Q: What does PBEsol ΔSCF on r²SCAN+rVV10 geometries give for a C atom (bonded to 3 H and Si; C-Si 1.89 Å; one of 2 alike) of intact adsorbed SiMe3(NHSiMe3) on O-precovered Ru(0001) (0.25 ML, hcp sites, 2×2) (coverage 0.99 per nm²) (remark: not checked against measurements)?
A: The core-level C 1s binding-energy shift (relative to C bonded to 3 H and Si in gaseous SiMe3(NHSiMe3), after adding the adsorbate-free surface's work function) is -0.88 eV.